DFT results

| compound | symmetry | method | calculated electronic band gap [eV] |
|---|---|---|---|
| K₃TaPo₃Se | R3m | hybrid DFT (HSE06) | 1.61 |
| K2MnCl6 | Fm-3m | hybrid DFT (HSE06) | 2.00 |